DFT results

- Cr(CO)6 adsorbate on a substrate-free MoS2 monolayer, non-dissociative adsorption, θ = 0.72 nm⁻²: r²SCAN+rVV10 shortest nonbonded distance from adsorbate O to surface S 3.40 Å